When orthorhombic Li2HgSnTe4 in Pmn21, no. 31 is calculated with HSE06 with spin-orbit coupling, the difference between the minimum direct gap and the fundamental gap (HSE06+SOC) is 0.00 eV.

When the Cs-Rb-Pb-Sn compound Cs$_3$RbPb$_2$Sn$_2$ in C2 is calculated with HSE06 with spin-orbit coupling, the difference between the minimum direct gap and the fundamental gap (HSE06+SOC) is 0.17 eV.